DFT results

1. Fe2SiZr [Fm-3m]: HSE06 hybrid DFT calculated least direct gap 2.14 eV, calculated band gap with spin-orbit coupling 2.07 eV
2. AlIn3Sb4 [P-43m]: HSE06 hybrid DFT calculated least direct gap 0.84 eV, calculated band gap with spin-orbit coupling 0.60 eV, calculated least direct gap with spin-orbit coupling 0.60 eV
3. RbS6TaU [P312]: HSE06 hybrid DFT calculated least direct gap 1.88 eV, calculated band gap with spin-orbit coupling 1.62 eV, calculated least direct gap with spin-orbit coupling 1.62 eV
4. AuCsS3U [Cmcm]: r2SCAN+rVV10 calculated least direct gap 0.66 eV, calculated band gap with spin-orbit coupling 0.31 eV
5. C6H13N3O2S [P-1]: HSE06 hybrid DFT calculated least direct gap 5.52 eV, calculated band gap with spin-orbit coupling 5.46 eV
6. vuagnatite (AlCaHO5Si): HSE06 hybrid DFT calculated least direct gap 7.39 eV, calculated band gap with spin-orbit coupling 7.35 eV
7. Cl4Os [Cmmm]: HSE06 hybrid DFT calculated least direct gap 2.09 eV
8. AlRhRuTi [F-43m]: HSE06 hybrid DFT calculated least direct gap 0.48 eV, calculated band gap with spin-orbit coupling 0.45 eV, calculated least direct gap with spin-orbit coupling 0.46 eV
9. NaEuGeO4 [Pnma]: HSE06 hybrid DFT calculated least direct gap 3.55 eV
10. CsH4KPd [I-4m2]: HSE06 hybrid DFT calculated least direct gap 3.72 eV, calculated band gap with spin-orbit coupling 3.62 eV
11. C6H7ClN2O2 [P-1]: HSE06 hybrid DFT calculated least direct gap 4.12 eV, calculated band gap with spin-orbit coupling 4.01 eV
12. MnO2Zn [I-42d]: HSE06 hybrid DFT calculated least direct gap 2.17 eV